DFT results

* the third transition state in the aqueous cleavage of the In-N bond of [In(OH)3-NH2]⁻ (a cluster model of InN in an alkali) by HF2⁻, 3 further explicit waters, etchant at 1 mol/L, a path on which the metal first binds the new group; at this point: In-N breaks: ωB97M-V/SMD//B3LYP-D4 (remark: continuum solvation is poor at so high a charge) In-N WBO (bond to leaving group) 0.13, intrinsic atomic orbital (IAO) charge on the In center 1.53 e, leaving-nitrogen IAO charge -0.84 e
* O vacancy close to the interface between SiO2 and 4H-SiC(11-20), site with 1 C and 1 Si neighbors in amorphous SiO2, 0.6 Å away from interface 2: HSE06 (remark: one site in one model; one charge is only metastable; this method missed its lab check) vertical transition level for charge +2 to +1 above the VBM of 4H-SiC 0.09 eV, Franck-Condon shift in the final state of the +2 → +1 charge transition 0.40 eV, mass-weighted distortion ΔQ (+2/+1) 1.2 amu^½ Å
* amorphous SiO2 with 4.1 OH per nm², Cl atom (in Cl2Si; bonded to Si; one of 2 alike) of reacted SiCl2 (inserted into a surface Si-O bond), coverage 0.69 per nm²: r²SCAN on r²SCAN+rVV10 geometries (remark: one small patch, and a learned potential made the glass; the surface is metastable, as it has a lower form; other products may be lower) ground-state partial charge on Cl from Bader analysis -0.73 e, Bader charge on Cl in the core-hole state, including the charge of the hole 0.02 e, adsorbate's uptake of Bader electrons in response to core ionisation (overstates the charge transfer) 0.46, range of initial-state Cl 2p3/2 core-level shifts among like atoms (max − min) 0.05 eV
* amorphous In-Ga-Zn oxide (In:Ga:Zn = 3:1:2), O atom (bonded to 2 In and 2 Zn; 3.12 Å from the defect) at interstitial H (charge +1; as a hydroxyl; nearest metals In at 2.6 Å, In at 2.7 Å, In at 2.8 Å, Ga at 2.8 Å and In at 2.9 Å): r²SCAN (remark: such values missed their lab check; a learned potential made the glass) ¹⁷O quadrupole coupling C_Q (eQV_zz/h) 2.63 MHz, electric field gradient asymmetry parameter 0.53
* NH3 adspecies on the Si-terminated (011) surface of IrSi (cell axes b < a < c): detailed balance with unit sticking on RPBE//rev-vdW-DF2 (remark: the same calculation in rev-vdW-DF2 missed its lab check on binding energies) log₁₀ of the desorption rate coefficient in s⁻¹ at 200 °C 7.8, log₁₀ of the desorption rate coefficient in s⁻¹ at 300 °C 9.1, log₁₀ of the desorption rate coefficient in s⁻¹ at 400 °C 10.0
* gas-phase dissociative ionization e⁻ + InMe(tBu) → In(tBu) + CH3⁺ + 2 e⁻: ωB97M-V//ωB97X-D3(BJ) (remark: not checked against measurements) minimum energy thermochemically required for the reaction at 0 K 10.94 eV
* aluminum (111) surface, bare before adsorption, with 14.5 × 10¹⁴ O atoms/cm² adsorbed, removal of one surface atom as Al(g), surface area of 0.83 nm² per cell: RPBE//r²SCAN+rVV10 (remark: not checked against measurements; an upper bound) energy of removal at the most favourable site found, using surface ligands where any are needed 5.19 eV
* substitutional Si on the W site in amorphous W36Si14N50, site average: r²SCAN (remark: not checked against measurements; a learned potential made the glass; the glass settled further at some sites; some hops differ from the host atom's; sites were chosen for an easy hop of the host's atom) binding energy with an adjacent tungsten vacancy, positive when binding is favorable 0.59 eV
* an O vacancy near the interface of Al2O3 on Al0.25Ga0.75N(0001), 2.9 Å into the amorphous Al2O3 from interface 2, the N face, (000-1), of Al0.25Ga0.75N against Al2O3, at a site bonded to 3 Al: HISS (remark: one site in one model; includes a wider rearrangement of the stack; a lower structure may be missing; the same calculation in HSE06 missed its lab check) +2/0 trap level above the Al0.25Ga0.75N valence band edge 2.38 eV
* gaseous PH2(OiPr), name: isopropoxyphosphine: ωB97M-V//ωB97X-D3(BJ) ΔE for cation relaxation from the neutral equilibrium structure -1.13 eV
* reaction Ru(CH3NC(CH3)NCH2)(Me-amd)* → Ru(Me-amd)* + CH3NC(CH3)NCH2* on Ru(0001), Me-amd: N,N'-dimethylacetamidinate: r²SCAN+rVV10//rev-vdW-DF2 (remark: this method puts whole depositions too far uphill) ΔE_r (each adsorbed species calculated separately) 0.08 eV
* the gas-phase reaction NiBr2 + NH3 → NiBr(NH2) + HBr: ωB97M(2)//PBE0-D3(BJ) (remark: not checked against measurements) reaction enthalpy at 298 K 93.8 kJ/mol